First-principles data

| crystal | space group | method | result |
|---|---|---|---|
| Fe5Zn3 | Cmmm | r2SCAN | bulk elastic modulus 144 GPa |
| CaCuH$_{4}$Rb | P2$_{1}$/m | r2SCAN | single-crystal elastic constant C44 10.6 GPa; single-crystal elastic constant C55 5.7 GPa; single-crystal elastic constant C66 19.0 GPa; single-crystal elastic constant C15 -5.1 GPa; single-crystal elastic constant C25 0.4 GPa; single-crystal elastic constant C35 -6.8 GPa |
| Ni$_{2}$O$_{7}$Y$_{2}$ | Fd-3m | r²SCAN+U | average electron effective mass 1.00 m0 |
| FeN$_{2}$Se$_{2}$ | C2/m | r²SCAN+rVV10 | N_3d(E$_{F}$) of Fe in states/(eV·Fe atom) 0.34; N_2p(E$_{F}$) of N in states/(eV·N atom) 0.00; N_4p(E$_{F}$) of Se in states/(eV·Se atom) 0.20 |
| Al$_{2}$I$_{8}$Zn | C2/m | r²SCAN+rVV10 | electron occupation of the 3d subshell per zinc atom 10; Zn 3d-band center vs. VBM (occupied states) -6.43 eV; electron occupation of the 3p subshell per aluminum atom 1.8; electron occupation of the 5p subshell per iodine atom 5.3; I 5p-band center vs. VBM (occupied states) -1.55 eV |
| Na4BeCl6 | Cc | r²SCAN+rVV10 | mean atomic volume 24.5 Å^3/atom |
| Pd$_{2}$Sc$_{3}$Zn | P4/mmm | r2SCAN | calculated band gap 0.00 eV |
| Ba$_{2}$Pd$_{6}$PtSi | C2/m | r2SCAN | small-sphere absorption in water over the 400–700 nm range 17 μm²/μm³; small-sphere absorption in water over the 700–1350 nm range 5.2 μm²/μm³ |
| Ba3Bi4O12 | Im-3m | r2SCAN | Bi quadrupolar coupling magnitude 104 MHz; highest pure quadrupole resonance frequency of bismuth 17.3 MHz; main component V$_{zz}$ of the EFG tensor at O 15.4 ×10²¹ V/m²; η of the EFG at O 0.04; O quadrupolar coupling magnitude 9.53 MHz; highest pure quadrupole resonance frequency of oxygen 2.86 MHz |
| La$_{2}$Te$_{6}$Tl$_{3}$U | C2/m | HSE06 | calculated band gap 1.35 eV |
| Cu2CdGeS4 | I-42m | r²SCAN shifted to the HSE06 gap | n(E ⊥ c) at 589 nm 2.89; refractive index n$_{c}$ at 589 nm 3.06 |
| α-hafnium molybdate | - | r²SCAN+rVV10 | density-of-states mass of conduction electrons 2.2 m0; effective density of states at the conduction band edge at 300 K 8.4e+19 per cm³; energy separation to the next conduction band 0.00 eV; effective mass (holes) 7.0 m0; hole density-of-states effective mass 13 m0; effective valence band density of states (300 K) 1.1e+21 per cm³ |